DFT results

| Formula | Space group | Method | Result |
|---|---|---|---|
| MgO | F-43m | PBEsol | E − E_rocksalt 153.7 meV/atom |
| ScInN₂ | P4/mmm | PBE | lowest optical phonon frequency at Γ (imaginary shown as negative) 145.1 1/cm |